First-principles data

compound, symmetry, system, method, remark, work function Φ [eV], experiment
tantalum germanide TaGe2, "P6_222, hexagonal", "(0001) surface, 9.0 Å thick", GGA-PBEsol, -, 4.4, -
(001) rock-salt VC surface, "Fm-3m, cubic", 8.2 Å thick, GGA-PBEsol, -, 4.3, VC (Fm-3m): work function = 3.85 eV (298 K)
Ag-Al compound AgAl3, "P-6m2, hexagonal", "(11-20) surface, 13.0 Å thick", GGA-PBEsol, -, 4.3, -
Zn-Al compound Zn2Al5, "C2/m, monoclinic", "(001) surface, 8.3 Å thick", rSCAN, -, 4.3, -
cobalt carbide Co2C, "Pnnm, orthorhombic", "(100) surface, 8.6 Å thick", GGA-PBEsol, -, 4.7, -
(111) L12 Zr3Al surface, -, 5.1 Å thick, BLYP, -, 3.1, -
HfSTe, P3m1, "sheet, 1 layer", rev-vdW-DF2, doubtful, 5.0, -
(0001) hcp Ti surface, -, 9.2 Å thick, PW91, -, 3.9, "work function = 4.45 eV (hcp, (0001) face)"